Q: What does r2SCAN+U give for triclinic Li4FeO4 [P-1]?
A: The net spin moment is 0.00 μB/atom.

Q: What does r2SCAN shifted to the HSE06 gap give for orthorhombic K2NaPuO5 [Immm]?
A: The threshold energy for direct absorption of 1 per micrometer is 3.42 eV, the calculated excess of the optical onset over the energy gap is 0.23 eV, the threshold energy for direct absorption of 10 per micrometer is 3.64 eV, the α_direct at λ = 589 nm is 0.00 per μm and the theoretical maximum power conversion efficiency of a 0.5 μm thick solar cell from direct absorption is 1.8 %.

Q: What does DFT-r2SCAN give for monoclinic Mg13Ir [C2/m]?
A: The free-carrier plasma energy without interband screening is 4.44 eV, the lowest of the three principal unscreened plasma energies is 4.31 eV, the lowest plasmon energy is 11.40 eV, the plasmonic FOM (−Re ε/Im ε) at 633 nm is 1.0, the total solar absorptance of an opaque surface is 23 % and the VLT (10 nm film) is 19 %.

Task: estimate the DFT-HSE06 result for FrCl4F [C2/m].
Answer: calculated E_gap 3.83 eV

Task: estimate the r2SCAN+U+rVV10 result for monoclinic Tl2Mn3Br8 [C2/m].
Answer: mean energy of the filled bromine 4p states measured from the valence band edge -2.13 eV

Task: estimate the DFT-r2SCAN result for tetragonal NiAgZn6 [P4/mmm] (remark: metallic, and in good metals electrons carry most of the heat).
Answer: bulk/shear modulus ratio 3.11, longitudinal sound velocity 4.42 km s⁻¹, transverse sound velocity 2.10 km s⁻¹, average speed of sound 2.36 km s⁻¹, characteristic Debye temperature Θ 294 K and minimum phonon thermal conductivity 0.84 W/(m K)

Q: What does DFT-r2SCAN give for Sc5ZrN4 [C2/m]?
A: The electronic DOS at the Fermi energy is 0.31 per eV per atom.

Task: estimate the DFT-r2SCAN result for monoclinic CeY3S6 [P2_1/m].
Answer: per-atom electron population of the occupied Ce(5d) states 1.7, per-atom electron population of the occupied Ce(4f) states 1.2, mean energy of the filled cerium 4f states measured from the valence band edge -0.23 eV, per-atom electron population of the occupied Y(4d) states 1.7, per-atom electron population of the occupied S(3p) states 4.7 and mean energy of the filled sulfur 3p states measured from the valence band edge -2.97 eV

Q: What does DFT-r2SCAN give for trigonal Mg3Zn8Sn [P3m1] (remark: metallic, and in good metals electrons carry most of the heat)?
A: The bulk/shear modulus ratio is 3.12, the longitudinal sound velocity is 4.17 km s⁻¹, the transverse sound velocity is 1.98 km s⁻¹, the average speed of sound is 2.22 km s⁻¹, the characteristic Debye temperature Θ is 259 K and the minimum phonon thermal conductivity is 0.69 W/(m K).

Task: estimate the DFT-r2SCAN result for cubic Cu4ZnIn [F-43m].
Answer: N_3d(EF) of Cu in states/(eV·Cu atom) 0.13, N_3d(EF) of Zn in states/(eV·Zn atom) 0.010, N_5s(EF) of In in states/(eV·In atom) 0.073 and N_5p(EF) of In in states/(eV·In atom) 0.86

Task: estimate the DFT-HSE06 result for trigonal FrK2Br3 [P-3m1].
Answer: calculated direct band gap 5.22 eV, calculated Eg^SOC 5.04 eV and calculated minimum direct band gap with spin-orbit coupling 5.04 eV

Task: estimate the DFT-r2SCAN result for tetragonal MgRhZn2 [I4/mmm].
Answer: bulk modulus 121 GPa

Q: What does DFT-r2SCAN give for AlTaO4 [I41/a]?
A: The me* (DOS) is 4.6 m₀, the conduction-band effective DOS at 300 K is 2.5e+20 per cm³, the energy separation to the next conduction band is 0.00 eV, the hole effective mass is 3.4 m₀, the DOS effective mass m*_DOS (holes) is 5.5 m₀ and the effective density of states in the valence band at 300 K is 3.2e+20 per cm³.

Task: estimate the DFT-r2SCAN result for tetragonal Hf2RuZn [P4/mmm].
Answer: formation energy per atom -0.52 eV/atom

Q: What does DFT-r2SCAN give for CaLaAu4 [I-4m2]?
A: The optical absorption per unit volume of a small spherical particle in water between 400 and 700 nm is 28 μm²/μm³ and the optical absorption per unit volume of a small spherical particle in water between 700 and 1350 nm is 7.1 μm²/μm³.

Task: estimate the r2SCAN+rVV10 result for triclinic C14H18ClNO2 [P-1].
Answer: me* (DOS) 6.0 m₀, conduction-band effective DOS at 300 K 3.7e+20 per cm³, energy separation to the next conduction band 0.07 eV, hole effective mass 6.2 m₀, DOS effective mass m*_DOS (holes) 7.2 m₀ and effective density of states in the valence band at 300 K 4.8e+20 per cm³

Q: What does r2SCAN+rVV10 give for monoclinic AuSb4 [P2_1/c]?
A: The reflectance at 450 nm is 54 %, the reflectance at 550 nm is 55 %, the reflectance at 633 nm is 57 % and the reflectance at 650 nm is 57 %.

Q: What does DFT-r2SCAN give for monoclinic Ca2LaNbO6 [Pc]?
A: The conduction-band effective mass is 1.90 m₀.

Q: What does DFT-r2SCAN give for TlPdTeO6 [P-31c]?
A: The N(EF) with SOC is 0.39 per eV per atom.

Task: estimate the DFT-r2SCAN result for orthorhombic Ac2FeN3 [Immm].
Answer: calculated E_gap 0.39 eV

Task: estimate the DFT-r2SCAN result for orthorhombic cobalt monoboride (CoB) [Cmcm].
Answer: ε′(633 nm) 9.3 and dielectric loss factor ε″ at 633 nm wavelength 25

Task: estimate the DFT-HSE06 result for NaTlCo2Cl8 [P-1].
Answer: calculated direct band gap 2.36 eV and calculated Eg^SOC 2.32 eV

Task: estimate the r2SCAN+rVV10 result for triclinic C6H18AsCl2NSi2 [P-1].
Answer: average Bader volume per N atom 16.8 Å^3, average Bader volume per H atom 7.2 Å^3, average Bader volume per Si atom 4.2 Å^3, average Bader volume per C atom 14.2 Å^3, average Bader volume per As atom 18.0 Å^3 and average Bader volume per Cl atom 32.5 Å^3

Task: estimate the DFT-r2SCAN result for hexagonal Mn3Pt [P6_3/mmc].
Answer: formation energy per atom -0.46 eV/atom